| Compound | Space group | Case | Theory | Theoretical bandgap [eV] |
|---|---|---|---|---|
| La5 P1 Sb4 | I4/mmm | - | HSE06 hybrid DFT | 0.0 |
| Au1 Ga1 Ti1 Zn1 | P-1 | - | PBEsol+DMFT | 0.0 |
| (010)-oriented Ag3 Bi1 Cd2 O6 surface | C2/m | 5.1 Å film | HSE06 hybrid DFT | 1.2 |
| As1 Cs2 H4 O8 P1 | C2 | - | DD-PBE0 | 8.7 |
| CrRh5 | P-62m | - | HSE12s | 0.0 |
| (11-20)-oriented Ba1 Sn2 Sr1 Zn2 surface | P-3m1 | 4.6 Å film | optPBE-vdW | 0.3 |
| (11-20)-oriented Al4 Ge2 Rh1 Y1 surface | R-3m | 8.2 Å film | HSE06 hybrid DFT | 0.0 |
| (100)-oriented Ba6 In1 Mg2 surface | Fmmm | 6.1 Å film | HSE06 hybrid DFT | 0.0 |